{"formula": "monoclinic Pt3 S3 Se5 V1", "sg": "Cm", "case": "freestanding sheet, 1L", "xc": "DFT-r2SCAN", "magnetic moment per atom [Bohr magnetons per atom]": 0.08}
{"formula": "rhombohedral Cu1 La1 Rh1 Zn1", "sg": "R3m", "case": "(11-20) facet, 4.3 Å thick layer", "xc": "DFT-PBEsol", "remark": "doubtful", "density of electronic states g(E) within roughly 0.2 eV on either side of the Fermi level [states/eV per atom]": 0.601}
{"formula": "tetragonal Ag1 Cu1 Zn2", "sg": "I-4m2", "case": "(100) facet, 9.3 Å thick layer", "xc": "DFT-HSE06", "calculated bandgap [eV]": 0.00}
{"formula": "orthorhombic C1 Mo1 S1", "sg": "Cmc2_1", "case": "phosphorus dopant on a sulfur site, 1/12 substitution", "xc": "OFR2", "remark": "doubtful: it includes the strain energy of another functional's geometry", "energy of substitution [eV]": -0.34}
{"formula": "monoclinic Ge1 O8 Si1 Zr2", "sg": "P2/m", "xc": "DFT-r2SCAN", "harmonic mean of the directional hole effective masses [mₑ]": 1.761, "ω_max(Γ) of the simulation cell [cm-1]": 866.1}
{"formula": "SrPdZnGa", "sg": "R3m", "case": "Hf substituting for Sr, 1 in 8", "xc": "r²SCAN+rVV10", "energy of substitution [eV]": 1.74}
{"formula": "Li2CeN2", "sg": "P-3m1", "case": "(10-11) surface, 5.4 Å film", "xc": "DFT-PBEsol", "electron affinity χ [eV]": 1.96}
{"formula": "tetragonal Au1 La2 Rh2", "sg": "P4/mbm", "case": "(100) facet, 7.4 Å thick layer", "xc": "DFT-HSE06", "calculated bandgap [eV]": 0.00}
{"formula": "Ba2SrInO", "sg": "P4/mmm", "xc": "AM05", "density of electronic states g(E) within roughly 0.4 eV on either side of the Fermi level [states/eV per atom]": 0.654}
{"formula": "monoclinic H2 S1 Se3 V2", "sg": "Pm", "xc": "rev-vdW-DF2", "atomic volume [Å³/atom]": 14.6}
{"formula": "rhombohedral Fr1 Lu1 S2", "sg": "R-3m", "case": "(11-20) facet, 7.9 Å thick layer", "xc": "DFT-HSE06", "calculated direct band gap [eV]": 3.078}
{"formula": "Mo2S2SeTe", "sg": "C2/m", "case": "sheet, 2 layers", "xc": "TASK", "remark": "doubtful", "m_e* [mₑ]": 0.59}
{"formula": "monoclinic Pb7 S1 Te6", "sg": "C2/m", "case": "tin dopant on a lead site (site 4 of 4), 1/21 substitution", "xc": "SCAN+rVV10", "remark": "doubtful: it includes the strain energy of another functional's geometry", "energy of substitution [eV]": 0.32}
{"formula": "monoclinic Al1 Ga2 Ir2 La2", "sg": "Cm", "xc": "DFT-r2SCAN", "average distance d_avg from Al to the 6 nearest atoms [Å]": 2.701, "average distance d_avg from Ga to the 6 nearest atoms [Å]": 2.700}
{"formula": "Ca6MoWO12", "sg": "R-3", "xc": "PET-MAD-S 1.6 (machine-learned potential)", "Debye temperature derived from elastic moduli [K]": 466.1}
{"formula": "rhombohedral C1 Ge3", "sg": "R-3m", "case": "(11-20) facet, 9.1 Å thick layer", "xc": "BEEF-vdW", "remark": "doubtful: it includes the strain energy of another functional's geometry", "E_surf [J/m²]": 0.46}
{"formula": "cubic P12 Ru4 Y1", "sg": "Im-3", "case": "antimony dopant on a phosphorus site, 1/24 substitution", "xc": "r²SCAN+SOC", "remark": "doubtful: it includes the strain energy of another functional's geometry", "energy of substitution [eV]": 1.35}
{"formula": "triclinic Cd1 Hg5 Te6", "sg": "P1", "case": "neutral interstitial hydrogen atom, periodic cell with 24 atoms", "xc": "DFT-HSE06", "calculated E_gap (HOMO-LUMO) [eV]": 0.000}
{"formula": "tetragonal Ag1 Hg2 In1 Te4", "sg": "I-42m", "case": "cadmium dopant on a mercury site, 1/8 substitution", "xc": "DFT (LDA)", "remark": "doubtful: it includes the strain energy of another functional's geometry", "energy of substitution [eV]": -0.42}
{"formula": "monoclinic O6 Sr1 V2", "sg": "C2/m", "case": "(110) facet, 6.7 Å thick layer", "xc": "SCAN+rVV10", "remark": "doubtful: it includes the strain energy of another functional's geometry", "E_surf [J/m²]": 0.48}
{"formula": "orthorhombic C1 Li1 N1 S1", "sg": "Pnma", "case": "(010) facet, 3.6 Å thick layer", "xc": "DFT-HSE06", "calculated bandgap [eV]": 5.76}
{"formula": "cubic Al3 Fe5", "sg": "Im-3m", "case": "lead dopant on an aluminum site, 1/12 substitution", "xc": "AM05", "density of electronic states g(E) within roughly 0.4 eV on either side of the Fermi level [states/eV per atom]": 1.068, "spin polarization ratio near the Fermi energy [%]": -25.74, "net spin magnetic moment per cell [μ_B]": 17.6, "maximum site-projected spin moment [μ_B]": 2.262}
{"formula": "monoclinic Nb1 Rh1 Se2 Te2", "sg": "Pm", "case": "sulfur dopant on a selenium site (next to 2 Nb and 1 Rh), 1/8 substitution", "xc": "DFT-r2SCAN", "remark": "doubtful: it includes the strain energy of another functional's geometry", "energy of substitution [eV]": -0.31}
{"formula": "Ti5Ru6As", "sg": "Immm", "case": "(001) surface, 6.4 Å film", "xc": "DFT-HSE06", "remark": "doubtful: it includes the strain energy of another functional's geometry", "E_surf [J/m²]": 3.08}
{"formula": "tetragonal As4 Be2 Si1 Sn1", "sg": "I-4", "xc": "DFT (LDA)", "remark": "doubtful: it includes the strain energy of another functional's geometry", "formation enthalpy [eV atom⁻¹]": -0.17}
{"formula": "trigonal S2 Se1 Zn3", "sg": "P31m", "case": "antimony dopant on a zinc site (next to 4 S), 16.7% Sb substitution", "xc": "DFT-r2SCAN", "remark": "doubtful: the cells may be in different spin or electronic states, so their differences needn't come from the stated change", "net spin magnetic moment per cell [μ_B]": 0.500, "maximum site-projected spin moment [μ_B]": 0.203}
{"formula": "monoclinic Br5 Na2 Tl3", "sg": "C2/m", "xc": "DFT-HSE06", "calculated bandgap [eV]": 3.49}
{"formula": "Nb1 S6 Sn2", "case": "freestanding sheet", "xc": "DFT-PBEsol", "length of lattice vector a [Å]": 3.529, "b-axis length [Å]": 19.29, "z_max − z_min of the atomic positions [Å]": 3.013}
{"formula": "orthorhombic As1 Ni3 S1", "sg": "Pmc2_1", "case": "(110) facet, 9.5 Å thick layer", "xc": "PET-OMat-S (machine-learned potential)", "E_surf [J/m²]": 0.84}
{"formula": "hexagonal In3 Ti5", "sg": "P6_3/mcm", "case": "neutral interstitial nitrogen atom, In-rich limit, 32-atom supercell", "xc": "DFT-HSE06", "remark": "doubtful: it includes the strain energy of another functional's geometry", "ΔE_f [eV]": -4.17}
{"formula": "L12 VIr3", "case": "arsenic dopant on an iridium site, 4.17% As substitution", "xc": "MVS", "density of electronic states g(E) within roughly 0.4 eV on either side of the Fermi level [states/eV per atom]": 0.728}
{"formula": "monoclinic As2 Se3", "sg": "C2/m", "case": "niobium dopant on an arsenic site (3-fold site), 1/12 substitution", "xc": "B1WC", "remark": "doubtful: the run may have ended in a false, metastable or unconverged electronic or spin state", "calculated widest band gap in the vicinity of the Fermi level [eV]": 0.714, "net spin magnetic moment per cell [μ_B]": 0.000, "maximum site-projected spin moment [μ_B]": 0.001, "measured": "undoped As2 Se3 (amorphous): optical gap = 1.8 eV (bulk glass)"}